{"compound": "monoclinic Ga6Ag5Mg(010) slab", "space_group": "C2/m", "system": "t_film = 8.8 Å", "method": "HSE06 hybrid DFT", "work function [eV]": 4.20}